With PBEsol on HSE06 geometries, we obtain for the model's 29 Si atoms bonded to four O in the amorphous SiO2 in a stack of Si(001)–SiO2 interface model 2 (remark: atoms' shifts narrowly missed their lab check; one small model of the interface; the frozen core made Si's shifts 12% too large in test molecules; includes this model's interface dipole) an average initial-state Si 2p core-level binding energy shift with respect to the mean line position within the silicon of 1.49 eV, a min ΔEB(Si 2p, initial state) relative to the Si interior mean of 1.14 eV and a maximum initial-state Si 2p CLS with respect to the Si-interior average of 1.97 eV.
Calculations on the model's 9 Si atoms bonded to three O and one C in the amorphous SiO2 in a stack of SiO2/4H-SiC(11-20) interface with PBEsol on HSE06 geometries (remark: atoms' shifts narrowly missed their lab check; one small model of the interface; the frozen core made Si's shifts 12% too large in test molecules; includes this model's interface dipole) yield a mean initial-state Si 2p binding-energy shift (relative to the mean line inside the 4H-SiC) of 0.76 eV, a lowest initial-state Si 2p binding-energy shift (relative to the mean line inside the 4H-SiC) of 0.60 eV and a highest initial-state Si 2p binding-energy shift (relative to the mean line inside the 4H-SiC) of 0.99 eV.
With PBEsol on HSE06 geometries, we obtain for the model's 2 Si atoms bonded to two Si, one H and one O in the Si in a stack of HfO2 on (001) silicon (remark: atoms' shifts narrowly missed their lab check; one small model of the interface; the frozen core made Si's shifts 12% too large in test molecules) an average initial-state Si 2p core-level binding energy shift with respect to the mean line position within the silicon of 0.38 eV, a min ΔEB(Si 2p, initial state) relative to the Si interior mean of 0.23 eV and a maximum initial-state Si 2p CLS with respect to the Si-interior average of 0.54 eV.